PBEsol on r²SCAN geometries run on Si(111) with one Si-H bond per outermost atom, of which 5.2 per nm² are converted to Si-Br, recoil ejection of Br from the surface, Br recoil perpendicular to and away from the surface, outermost site, 1 Br–Si surface bond, cell area 1.15 nm², 0 K (remark: the same calculation in r2SCAN missed its lab check on differences between elements' cohesive energies) finished: energy cost of removing a neutral bromine atom with all atomic positions fixed = 3.76 eV
transition-state theory on r²SCAN+rVV10 run on methyl-terminated amorphous SiO₂ with residual OH (2.8 Si-CH₃ and 1.4 OH per nm²), a model of SiOCH, reaction O-H* + Ru(EtCp)2 → O-Ru(EtCp)* + EtCpH (Ru(EtCp)2 = bis(ethylcyclopentadienyl)ruthenium) at a full inhibitor layer of butanoic acid (bound by nPrCOOH + OH* → C4H7O2* + H2O; 0.7 per nm²), 1.45 nm² slab cell, gas phase at 10 Pa (remark: not checked against measurements; one patch of a glass that a learned potential made; the slab may have a lower form; with estimated vibrations) finished: activation energy of the reaction from the adsorbed state, from the local Arrhenius slope at 250 °C = 2.30 eV, log10(ν / s⁻¹) of the reaction out of the adsorbed state at 250 °C = 13.2, log10 of the rate constant from the adsorbed state in s⁻¹ at 250 °C = -9.0, lg(k_rev/s⁻¹), T = 250 °C = 7.9, Arrhenius-form activation energy for release of the gaseous product from the surface at 250 °C = 1.40 eV, log10 of the frequency factor for desorption of the gaseous product in s⁻¹ at 250 °C = 19.2
HSE06 ΔSCF on r²SCAN+rVV10 geometries run on fluorinated (111) surface of cubic bixbyite In₂O₃ with 10.1 F atoms per nm², surface F atom (bonded to 2 In; 0.5 Å below the surface's top heavy atom; one of 9 alike) (remark: its lab check passed, but had no case like this; one of several forms of this termination) finished: F 1s core ionization energy (vacuum-level reference, calibrated using one measured peak) = 690.23 eV
rev-vdW-DF2 run on CCNH₂/Co(0001) adsorption system finished: minimum adsorbate–surface C–Co distance = 1.85 Å, intramolecular C–C bond length of the adsorbed species = 1.40 Å, d_C–N of the adsorbed species = 1.35 Å, longest intra-adsorbate N-H bond length = 1.02 Å
PBE0-D3(BJ) run on gaseous Fe(C6H6)(dmbd), dmbd: 2,3-dimethylbutadiene finished: shortest Fe-C bond in the coordination sphere of the central atom = 1.996 Å, longest Fe-C bond length, centre to ligand = 2.076 Å, IAO atomic charge at the Fe centre = 0.74 e, QTAIM atomic charge q(Fe) at the central atom = 0.76 e
ωB97M-V//ωB97X-D3(BJ) run on gas-phase dissociation ZnMe(tBu)⁻ → Zn(tBu)⁻ + CH3 (remark: not checked against measurements; more diffuse functions might bind the anion more; the ion is at best metastable) finished: D(0 K) = 1.70 eV
r²SCAN+rVV10//rev-vdW-DF2 run on CH₃CH(CH₃)CHC(CH₃)CH₃/Ru(101̄1) adsorption system (remark: the same calculation in rev-vdW-DF2 missed its lab check) finished: adsorption energy, with more negative values meaning stronger binding = -1.87 eV, energy of formation from CH₄(g) and H₂(g) = 3.87 eV
r²SCAN+rVV10 run on Si0.5Ge0.5(100)-(2×1), with one H on each dimer atom, band of the symmetric Hf-Cl stretch of Cl bonded to Hf (one mode per cell) at the reacting site after the step Si-H* + HfCl4 → Si-HfCl3* + HCl, 1.2 nm² cell (remark: one random arrangement of the alloy; the product may have lower forms) finished: average length of the stretching bonds = 2.306 Å, Cartesian force constant of the bonded pair projected onto the bond axis = 15.9 eV/Å²